{"formula": "SiO2 on the polar faces of 4H-SiC", "case": "C atom (bonded to 1 H at 1.08 Å and 3 Si at 1.86 to 1.88 Å; bonded to the added H; 3.9 Å into the 4H-SiC from the interface at the Si face (0001) of 4H-SiC) (the higher in binding energy of 2 such) at a Si vacancy with added 4 H (charge 0; 3.2 Å into the 4H-SiC from the interface at the Si face (0001) of 4H-SiC) in a stack", "xc": "HSE06", "remark": "one small model of the interface", "q_IAO(C) in the ground state [e]": -0.98}